Calculated properties

KNdS2 (R-3m, No. 166)
functional: BEEF-vdW
maximum local spin moment: 2.977 μ_B

CdCl2-type cobalt(II) chloride (R-3m, No. 166)
functional: r²SCAN+rVV10
maximum local spin moment: 2.624 μ_B
experimental value: ordered moment 3.1 μB (rhombohedral, for Co, neutron diffraction)

CrGaSe3 (Cmc2_1, No. 36), sheet, 2L
functional: HSE
maximum local spin moment: 3.178 μ_B

Ni2P2O7 (nickel(II) pyrophosphate) (C2/m, No. 12)
functional: r²SCAN+rVV10
remark: not the ground state
maximum local spin moment: 1.738 μ_B

Ba3CaRu2O9 (P63/mmc)
functional: r²SCAN+rVV10
remark: not the ground state
maximum local spin moment: 1.114 μ_B

VRu2Si (P4/mmm, No. 123)
functional: HISS
maximum local spin moment: 1.384 μ_B

NbZn15Se16 (I-43m, No. 217)
functional: r²SCAN
remark: doubtful: the cell isn't fully relaxed
maximum local spin moment: 1.722 μ_B

Cs6Li9SBr14 (Cm, No. 8)
functional: MS0
maximum local spin moment: 0.471 μ_B

Cs4IrSO3 (Cm, No. 8)
functional: GGA-PBEsol
maximum local spin moment: 0.408 μ_B

InMn2GaO6 (R3)
functional: GGA-PBEsol
maximum local spin moment: 3.823 μ_B

HfFeIrGa (F-43m), (110) surface, 8.7 Å film
functional: HSE03
maximum local spin moment: 3.217 μ_B

Cs4RuO4 (C2/m, No. 12)
functional: r²SCAN
maximum local spin moment: 1.135 μ_B

(010) ZnVO3 surface (Cmcm, No. 63), 20.3 Å thick
functional: BEEF-vdW
maximum local spin moment: 1.003 μ_B

Al3BN2P2 (P-4m2, No. 115), neutral V_N, calculated in a cell of 64 atoms
functional: r²SCAN
remark: doubtful: the result may have an error that comes from the set-up or the analysis
maximum local spin moment: 0.067 μ_B

Ta2VO6 (P4_2/mnm, No. 136)
functional: OFR2
remark: not the ground state
maximum local spin moment: 2.356 μ_B

MnCdAl4O8 (F-43m, No. 216)
functional: DFT-LDA
maximum local spin moment: 4.232 μ_B